DFT results

According to r2SCAN, Ni₄Ca₂GeSb₃ in P4̄m2 has a Ge quadrupolar coupling constant C_Q (absolute value) of 47.0 MHz and a highest zero-field quadrupole resonance frequency of the Ge nuclei of 7.83 MHz.
According to r2SCAN, CuYSrS₃ in P2₁/m has an electron effective mass along b of 0.33 m_0, an electron mass parallel to the a-axis of 0.43 m_0 and an effective mass of electrons along the ab-plane normal of 23 m_0.
At the r2SCAN+rVV10 level, the 121Sb Mössbauer parameters of CdKSbTe₃ in P2₁/m shows a Sb Mössbauer isomer shift with respect to InSb of -6.69 mm/s, a Sb quadrupole interaction eQV_zz of 3.52 mm/s, an electric field gradient V_zz at Sb of -8.02 ×10²¹ V/m² and an asymmetry parameter of the electric field gradient at Sb of 0.06.
According to r2SCAN+rVV10, C₁₉H₈AuCl₁₀Tl in P1̄ has an electric field gradient V_zz at Tl of -27.1 ×10²¹ V/m² and an asymmetry parameter of the electric field gradient at Tl of 0.05.
At the r2SCAN+U level, Fe₃Ca₃SbSi₂O₁₄ in P321 shows an average iron spin moment with its induced spin polarisation included of 5 μ_B.
At the r2SCAN level, Zn₃MgRb₂F₁₂ in R3̄m shows a magnetic polarization J of 0.088 T and a spin polarization of the density of states at the Fermi level of -100 %.
At the r2SCAN level, HgTh₂ in I4/mcm shows a reflectance at a wavelength of 450 nm of 71 %, a reflectance at a wavelength of 550 nm of 73 %, a reflectance at a wavelength of 633 nm of 74 % and a reflectance at a wavelength of 650 nm of 73 %.
At the r2SCAN level, cubic Laves phase Ru₂La shows a largest on-site spin moment (sphere-integrated) of 0.58 μ_B.